{"formula": "LaPtGe3", "sg": "P2/m", "case": "(100) surface, 8.5 Å film", "xc": "rev-vdW-DF2", "work function [eV]": 4.0}
{"formula": "Y2Ni3B6", "sg": "Cmmm", "case": "(010) surface, 8.6 Å film", "xc": "DFT (LDA)", "work function [eV]": 3.4}
{"formula": "tetragonal Y₅Bi₄Te", "sg": "I4/m", "case": "(1 0 0)-oriented surface, film 9.8 angstroms in thickness", "xc": "DFT-r2SCAN", "work function [eV]": 3.5}
{"formula": "tetragonal Y₅Ru₄Ni", "sg": "P4/mmm", "case": "(1 1 0)-oriented surface, film 7.1 angstroms in thickness", "xc": "DFT-r2SCAN", "work function [eV]": 3.8}
{"formula": "orthorhombic VMo₃", "sg": "Immm", "case": "(0 1 0)-oriented surface, film 10.9 angstroms in thickness", "xc": "DFT-HSE06", "work function [eV]": 4.6}
{"formula": "tetragonal Sc₄RuPd₃", "sg": "P4/mmm", "case": "(1 1 0)-oriented surface, film 11.3 angstroms in thickness", "xc": "DFT-r2SCAN", "work function [eV]": 3.8}
{"formula": "tetragonal V₅W₄Cr", "sg": "P4/mmm", "case": "(1 1 0)-oriented surface, film 4.3 angstroms in thickness", "xc": "DFT-PBEsol", "work function [eV]": 4.8}
{"formula": "cubic ScZrRuCo", "sg": "F4̄3m", "case": "(1 1 0)-oriented surface, film 6.7 angstroms in thickness", "xc": "DFT-PBEsol", "work function [eV]": 4.2}
{"formula": "Au3Ga2Al", "sg": "Pmmn", "case": "(001) surface, 10.5 Å film", "xc": "DFT-HSE06", "work function [eV]": 4.1}
{"formula": "Au6Ag2Ge", "sg": "Cmmm", "case": "(110) surface, 13.8 Å film", "xc": "DFT-r2SCAN", "work function [eV]": 4.9}
{"formula": "Ta₆Nb", "case": "(100)-oriented film, approximately 10 Å thick, {210} in cubic notation, with hafnium replacing the outermost tantalum", "xc": "r²SCAN+D3(BJ)-ATM", "work function [eV]": 3.7}
{"formula": "MoAlSb", "case": "(100)-oriented film, roughly 9 Å in thickness, outermost Al sites occupied by Ga", "xc": "DFT-r2SCAN", "work function [eV]": 4.5}
{"formula": "PdNiSn4", "sg": "P4/mmm", "case": "(101) surface, 3.7 Å film", "xc": "DFT-r2SCAN", "remark": "doubtful", "work function [eV]": 4.3}
{"formula": "Ba2NiO4", "sg": "I4/mmm", "case": "(001) surface, 6.4 Å film", "xc": "HISS", "work function [eV]": 4.5}
{"formula": "monoclinic Pt₆Ni₅Al", "sg": "C2/m", "case": "(1 0 0)-oriented surface, film 12.9 angstroms in thickness", "xc": "DFT-PBEsol", "work function [eV]": 5.4}
{"formula": "TiGe", "sg": "Cmcm", "case": "(001) surface, 9.2 Å film", "xc": "r²SCAN+SOC", "work function [eV]": 4.0}
{"formula": "BaCu2Al", "case": "(11-20) film, about 13 Å thick (on the ordered crystal's own axes), with La for the outermost Ba", "xc": "DFT-PBEsol", "work function [eV]": 3.9}
{"formula": "orthorhombic Pd₈Ga₂Ge", "sg": "Immm", "case": "(0 0 1)-oriented surface, film 11.4 angstroms in thickness", "xc": "r²SCAN+SOC", "work function [eV]": 4.8}
{"formula": "orthorhombic V₃B₄", "sg": "Immm", "case": "(0 1 0)-oriented surface, film 7.5 angstroms in thickness", "xc": "DFT (LDA)", "work function [eV]": 4.9}
{"formula": "Ru2CoNiAl4", "sg": "I4/mmm", "case": "(100) surface, 8.3 Å film", "xc": "DFT-r2SCAN", "work function [eV]": 4.8}
{"formula": "Nb₂In₅", "case": "(100)-oriented film, roughly 10 Å in thickness, outermost In sites occupied by Al", "xc": "DFT-PBEsol", "work function [eV]": 4.2}
{"formula": "orthorhombic NbVMo₃", "sg": "Cmcm", "case": "(0 0 1)-oriented surface, film 8.8 angstroms in thickness", "xc": "DFT-r2SCAN", "work function [eV]": 4.5}
{"formula": "tetragonal Au₂Zn₂In", "sg": "P4/mbm", "case": "(1 0 0)-oriented surface, film 11.7 angstroms in thickness", "xc": "HISS+SOC", "work function [eV]": 4.6}
{"formula": "tetragonal IrCo₈", "sg": "I4/mmm", "case": "(0 0 1)-oriented surface, film 7.0 angstroms in thickness", "xc": "DFT-r2SCAN", "work function [eV]": 4.4}
{"formula": "Pt₂Al", "case": "(100)-oriented film, ~11 Å thick", "xc": "DFT-r2SCAN", "work function [eV]": 4.7}
{"formula": "orthorhombic Co₃NiSiGe", "sg": "Pmn2₁", "case": "(1 0 0)-oriented surface, film 7.4 angstroms in thickness", "xc": "DFT-PBEsol", "work function [eV]": 5.0}
{"formula": "monoclinic RuAsTe", "sg": "P2₁/c", "case": "(0 0 1)-oriented surface, film 5.9 angstroms in thickness", "xc": "optB88-vdW", "remark": "doubtful", "work function [eV]": 5.0}
{"formula": "monoclinic Pt₂Ni₅", "sg": "C2/m", "case": "(0 0 1)-oriented surface, film 17.0 angstroms in thickness", "xc": "DFT-r2SCAN", "work function [eV]": 4.3}
{"formula": "VRh5", "case": "(010) film, about 11 Å thick, with Pd for the outermost Rh", "xc": "DFT-PBEsol", "work function [eV]": 4.8}
{"formula": "orthorhombic LaAu₃Al₃", "sg": "Pmmn", "case": "(0 1 0)-oriented surface, film 10.6 angstroms in thickness", "xc": "DFT-PBEsol", "work function [eV]": 4.2}
{"formula": "monoclinic Nb₄Ru₅Ni", "sg": "C2/m", "case": "(1 1 0)-oriented surface, film 8.0 angstroms in thickness", "xc": "SG4", "work function [eV]": 4.1}
{"formula": "Ti4CuBi2", "sg": "I4/mcm", "case": "(101) surface, 10.9 Å film", "xc": "DFT-PBEsol", "work function [eV]": 3.9}